Simulation summary

Within DFT (r2SCAN), ThCr2Si2-type TbIr2Si2 is found to have a λ_e-ph of 0.35, a relative contribution of the three lowest phonon branches to λ of 29 %, a critical temperature for superconductivity with the 4f electrons treated as nonmagnetic of 0.12 K, a T_c (anisotropic gap, no 4f moments) of 0.17 K, a McMillan estimate of T_c with the 4f electrons treated as non-magnetic of 0.14 K and a critical temperature T_c from the Allen–Dynes formula with the 4f electrons treated as nonmagnetic of 0.14 K.
In the lab, Nb3Te4 (P63/m) shows a superconducting temperature of 1.8 K (Nb3Te4 type). Nb3Te4 in P6_3/m was studied in DFT (r2SCAN), where its λ_e-ph equals 0.75, its relative contribution of the three lowest phonon branches to λ equals 38 %, its superconducting T_c equals 3.9 K, its T_c (anisotropic) equals 5.0 K, its critical temperature T_c estimated with McMillan's equation equals 4.3 K and its critical temperature T_c estimated with the Allen–Dynes equation equals 4.5 K.
BaRhPdSn2 in P4/nmm was studied in PBEsol + spin-orbit coupling, where its λ_e-ph equals 0.35, its relative contribution of the three lowest phonon branches to λ equals 28 %, its superconducting T_c equals 0.00 K, its T_c (anisotropic) equals 0.00 K, its electronic specific heat coefficient γ including electron-phonon enhancement equals 7.4 mJ/(K² mol of formula units) and its N(E_F) for both spins equals 0.47 per eV per atom.
Ti2GaC MAX phase was studied in DFT (r2SCAN), where its λ_e-ph equals 0.19, its relative contribution of the three lowest phonon branches to λ equals 20 %, its superconducting T_c equals 0.00 K, its T_c (anisotropic) equals 0.00 K, its electronic specific heat coefficient γ including electron-phonon enhancement equals 3.6 mJ/(K² mol of formula units) and its N(E_F) for both spins equals 0.32 per eV per atom.
Within DFT (r2SCAN), Zr5Ga3O in P6_3/mcm is found to have a λ_e-ph of 0.83, a relative contribution of the three lowest phonon branches to λ of 31 %, a superconducting T_c of 5.8 K, a T_c (anisotropic) of 6.3 K, a critical temperature T_c estimated with McMillan's equation of 6.2 K and a critical temperature T_c estimated with the Allen–Dynes equation of 6.5 K.
When Ag3Sn (Pmmn) is measured, the superconducting temperature is 1.36 K. Within PBEsol + spin-orbit coupling, Ag3Sn in I4/mmm is found to have a λ_e-ph of 0.37, a relative contribution of the three lowest phonon branches to λ of 40 %, a superconducting T_c of 0.00 K, a T_c (anisotropic) of 0.10 K, an electronic specific heat coefficient γ including electron-phonon enhancement of 4.2 mJ/(K² mol of formula units) and a N(E_F) for both spins of 0.33 per eV per atom.
SrHg3 in P6_3/mmc was studied in DFT (r2SCAN), where its λ_e-ph equals 0.98, its relative contribution of the three lowest phonon branches to λ equals 39 %, its superconducting T_c equals 2.5 K, its T_c (anisotropic) equals 2.6 K, its critical temperature T_c estimated with McMillan's equation equals 2.7 K and its critical temperature T_c estimated with the Allen–Dynes equation equals 2.8 K.
Sc3PtGa5 in P-62m was studied in DFT (r2SCAN), where its λ_e-ph equals 0.16, its relative contribution of the three lowest phonon branches to λ equals 15 %, its superconducting T_c equals 0.00 K, its T_c (anisotropic) equals 0.00 K, its electronic specific heat coefficient γ including electron-phonon enhancement equals 5.6 mJ/(K² mol of formula units) and its N(E_F) for both spins equals 0.23 per eV per atom.
Sc4Sn2CN in P-3m1 was studied in DFT (r2SCAN), where its λ_e-ph equals 0.31, its relative contribution of the three lowest phonon branches to λ equals 31 %, its superconducting T_c equals 0.00 K, its T_c (anisotropic) equals 0.36 K, its electronic specific heat coefficient γ including electron-phonon enhancement equals 11 mJ/(K² mol of formula units) and its N(E_F) for both spins equals 0.46 per eV per atom.
DyPdIn in P-62m was studied in DFT (r2SCAN), where its λ_e-ph equals 0.83, its relative contribution of the three lowest phonon branches to λ equals 27 %, its critical temperature for superconductivity with the 4f electrons treated as nonmagnetic equals 4.3 K, its T_c (anisotropic gap, no 4f moments) equals 5.0 K, its McMillan estimate of T_c with the 4f electrons treated as non-magnetic equals 4.5 K and its critical temperature T_c from the Allen–Dynes formula with the 4f electrons treated as nonmagnetic equals 4.7 K.
Within DFT (r2SCAN), Ti3Rh2In3 in P-62m is found to have a λ_e-ph of 0.28, a relative contribution of the three lowest phonon branches to λ of 13 %, a superconducting T_c of 0.00 K, a T_c (anisotropic) of 0.00 K, an electronic specific heat coefficient γ including electron-phonon enhancement of 9.5 mJ/(K² mol of formula units) and a N(E_F) for both spins of 0.39 per eV per atom.
A15 Mo3Sn in Pm-3n was studied in PBEsol + spin-orbit coupling, where its λ_e-ph equals 0.44, its relative contribution of the three lowest phonon branches to λ equals 14 %, its superconducting T_c equals 0.79 K, its T_c (anisotropic) equals 0.85 K, its critical temperature T_c estimated with McMillan's equation equals 0.88 K and its critical temperature T_c estimated with the Allen–Dynes equation equals 0.89 K.